DFT results

Q: What does PBE0@PBE give for the (010) surface of alumotantite (aluminium tantalate) (d_slab = 16.9 Å)?
A: The CBM depth below vacuum is 2.76 eV.

Task: estimate the HSE06 result for ordered Sn₀.₅Si₀.₅O₂ (010) (P2₁/c, #14) (d_slab = 9.1 Å).
Answer: CBM depth below vacuum 5.33 eV